Simulation summary

pseudomorphic In<sub>0.5</sub>Ga<sub>0.5</sub>As/InP(001) heterostructure, IF2 / HISS (remark: the alloy is an ordered stand-in; not checked against measurements) / conduction band offset (CBM of InP less that of In0.5Ga0.5As) 0.37 eV